Calculated properties

At the r2SCAN level, the neutral Mg self-interstitial (Mg_i) in monoclinic MgGeNb2O8 in Cm (36-atom supercell) (remark: doubtful: two programs disagree under PBEsol) shows a net spin moment of the cell of 0.000 μB and a largest spin moment on one atom of 0.387 μB.

According to vdW-DF2, Mg on the In site (Mg_In) in cubic Zr6AgIn in Pm-3 (1 out of 4) has a density of states within about 0.4 eV of the Fermi level of 1.081 states/eV per atom.

At the HSE06 level, Pt on the Ag site (Pt_Ag) in orthorhombic TiMo5IrAg in Pmm2 (1 out of 4) shows a substitution energy of -2.51 eV.

At the PBEsol level, the (101) surface of Hf2TiSi2 in P4/mbm (11.3 Å film) shows a surface energy of 2.57 J/m2.

According to PBEsol, the (010) surface of Mg2ZnSi in Amm2 (5.8 Å film) has a work function of 4.11 eV.

At the MACE-MPA-0+D3(BJ) (machine-learned potential) level, a neutral Ga vacancy (V_Ga) (next to 4 P) in monoclinic Ga3Al3P4As2 in Pm (24-atom simulation cell, with respect to the elemental phases) shows a defect formation energy of 3.44 eV.

According to HSE06, a neutral Pd antisite on the Bi site (Pd_Bi) in cubic Pd3Bi2S2 in I2_13 (28-atom supercell) has a density of states within about 0.4 eV of the Fermi level of 0.235 states/eV per atom.

According to HSE06, P on the Si site (P_Si) (site 7 of 9) in monoclinic ordered Ge0.4375Si0.5625 in Cm (with 3.7% phosphorus) has a calculated widest gap near the Fermi level of 0.954 eV and a calculated gap between filled and empty levels of 0.000 eV.